Calculated properties

| Compound | Space group | System | Method | Reduction limit V_red (vs. Mg) [V] | Mg capacity of the first reduction step [mAh/g] |
|---|---|---|---|---|---|
| tetragonal LuB₂C₂ | P4/mbm | metal: Mg | r²SCAN | 0.00 | 0 |